Calculated properties

trigonal Hf2Ti2S5Se3 in No. 156 | rVV10 | average DOS within approximately ±0.4 eV of the Fermi level: 0.277 states/eV per atom
B8 aluminum monophosphide, Ir dopant on an Al site, 2.78% Ir-doped | HISS (remark: doubtful) | average DOS within approximately ±0.4 eV of the Fermi level: 0.101 states/eV per atom
rhombohedral CaSn2 in No. 166 | r²SCAN+SOC | average DOS within approximately ±0.4 eV of the Fermi level: 0.191 states/eV per atom
Mg4Ag3In in P4/mmm | OFR2 | average DOS within approximately ±0.4 eV of the Fermi level: 0.272 states/eV per atom
monoclinic Ti5CuSb2 in No. 15, neutral Sb-on-Cu antisite defect, 32-site supercell | r²SCAN+D3(BJ)+SOC | average DOS within approximately ±0.4 eV of the Fermi level: 0.934 states/eV per atom
Ni3Ti-type TiPt3, Cd dopant on a Pt site (site 2 of 2), 8.33% Cd-doped | vdW-DF3-opt1 | average DOS within approximately ±0.4 eV of the Fermi level: 0.676 states/eV per atom
Fe6CoPt in P4/mmm | DFT-PBEsol | average DOS within approximately ±0.4 eV of the Fermi level: 0.790 states/eV per atom | spin polarization near the Fermi level: -36.75 % | largest atomic spin magnetic moment: 2.691 μ_B
trigonal zirconium boride in No. 164 | DFT-PBEsol | average DOS within approximately ±0.4 eV of the Fermi level: 0.097 states/eV per atom
tetragonal Mg5AgZn2 in No. 140, Cd dopant on a Zn site, 25% Cd-doped | r²SCAN+SOC | average DOS within approximately ±0.4 eV of the Fermi level: 0.305 states/eV per atom
SrRuFeGe2 in I-4m2 | WC | average DOS within approximately ±0.4 eV of the Fermi level: 0.740 states/eV per atom | spin polarization near the Fermi level: -46.06 % | largest atomic spin magnetic moment: 1.643 μ_B
tetragonal MgAu14Al in No. 123, In dopant on an Au site (site 4 of 5), sublattice concentration 1/28 | DFT-HSE06 (remark: doubtful: the k-mesh, or the interpolation on it, may be too coarse) | average DOS within approximately ±0.4 eV of the Fermi level: 0.262 states/eV per atom
tetragonal CaZnPtGe2 in No. 119, Sc dopant on a Ca site, sublattice concentration 1/5 | DFT-r2SCAN | average DOS within approximately ±0.4 eV of the Fermi level: 0.278 states/eV per atom